When ordered AlAs₀.₅Sb₀.₅ (space group P3m1) is calculated with HSE06, the calculated smallest direct gap is 1.013 eV.
We ran PBEsol on VMnO₄ (space group Cmmm) and found that its density of states within about 0.4 eV of the Fermi level is 0.446 states/eV per atom, its spin polarisation near the Fermi level is -19.59 % and its largest spin moment on one atom is 2.259 μB.
When a 2D sheet of Sb₄SeSTe₄ (space group Pm) (2 layers) is calculated with r²SCAN+rVV10, the calculated band gap is 0.67 eV.
When VCsAs₂Te₇ (space group C2) is calculated with AM05, the calculated band gap is 0.00 eV.
When ordered Sc₀.₅Ga₀.₅N (space group P3m1) is calculated with PBE, the lattice constant a is 3.388 Å, the lattice constant c is 5.303 Å, the density is 4.495 g/cm³, the mean distance to the nearest neighbour is 2.005 Å and the mean distance from Ga to its 4 nearest neighbours is 2.019 Å.
When Al₂CuRu (space group P4/mmm) is calculated with PBE, the lattice constant a is 3.069 Å and the lattice constant c is 5.723 Å.
We ran PBE on the CSi₃(11-20) surface (space group R3m) (3.4 Å film) and found that its surface energy is 0.68 J/m².
When Co at the Cu position (Co_Cu) (site 3 of 3) in η2-CuAl (space group C2/m) (1 in 15) is calculated with PBEsol, the density of states within about 0.4 eV of the Fermi level is 0.230 states/eV per atom.
When the AlInSe₃(10-10) surface (space group R32) (7.8 Å film) is calculated with PBE, the ionization energy is 5.69 eV.
We ran WC on the Mo₂Nb(10-10) surface (space group P-3m1) (3.9 Å film) and found that its calculated band gap is 0.00 eV.
Experimentally, Al2Ti (I41/amd) has a density of 3.512 g/cm³ (X-ray density). When Al₂Ti (space group P2₁/m) is calculated with PBEsol, the lattice constant a is 3.934 Å, the lattice constant b is 3.758 Å, the lattice constant c is 6.718 Å, the density is 3.561 g/cm³, the mean distance to the nearest neighbour is 2.721 Å and the mean distance from Al to its 8 nearest neighbours is 2.779 Å.
When the ordered Ge₀.₅Si₀.₅O₂(1 1 0) surface (space group I4₁md) (6.5 Å film) is calculated with PBE, the calculated smallest direct gap is 2.833 eV.
When a film, in (100) orientation, of ZnMg₅O₆ (about 13 Å thick) is calculated with PBEsol, the ionization energy is 5.06 eV.
We ran MACE-MPA-0 (machine-learned potential) on the NiCo₂Si₆(1 1 0) surface (space group Immm) (9.2 Å film) and found that its surface energy is 1.39 J/m².
We ran RPBE on RuRe (space group R-3m) (remark: doubtful: it includes the strain energy of another functional's geometry) and found that its formation energy is 0.07 eV per atom.
We ran PBEsol on the Al₂Ni(0 0 1) surface (space group Immm) (4.0 Å film) and found that its work function is 4.18 eV.